First-principles data

When the reaction La-O + HCl → La-Cl + H-O of one molecule with one La-O bond in a-LaAlO3 (typical site, 2.7 Å La–O bond between the attacked La (bonded to 7 O) and the leaving O (bonded to 2 Al and 2 La, at 77°, 92° and 134° to the bond), molecule absent) is calculated with r²SCAN+rVV10 (remark: a learned potential made the glass), the QTAIM charge of the attacked La center is 2.05 e and the atoms-in-molecules (AIM) net charge of the leaving oxygen is -1.63 e. When the reaction La-O + H2O → La-OH + H-O of one molecule with one La-O bond in a-La2O3 (at a 2.35 Å La–O bond taken as representative, attacked La coordinated to 6 O, leaving O to 4 La at angles of 92°, 100° and 159° to the bond, FS) is calculated with r²SCAN+rVV10 (remark: a learned potential made the glass; other bonds change too; the molecule splits at another bond first; the attacked bond doesn't fully break), the QTAIM charge of the attacked La center is 2.10 e, the atoms-in-molecules (AIM) net charge of the leaving oxygen is -1.36 e, the q_Bader(O of the molecule) is -1.38 e and the atoms-in-molecules (AIM) net charge of the transferred hydrogen is 0.57 e. We ran r²SCAN+rVV10 on the reaction La-O + NH3 → La-NH2 + H-O of one molecule with one La-O bond in a-La2Si2O7 (d(La–O) = 2.43 Å, chosen as typical, attacked LaO_8 site, leaving O coordinated by 1 Si and 2 La (108°, 157° to the bond), molecule beside the bond, unreacted) (remark: a learned potential made the glass; other bonds change too) and found that its QTAIM charge of the attacked La center is 2.22 e, its atoms-in-molecules (AIM) net charge of the leaving oxygen is -1.54 e, its q_Bader(N of the molecule) is -1.37 e and its atoms-in-molecules (AIM) net charge of the transferred hydrogen is 0.50 e.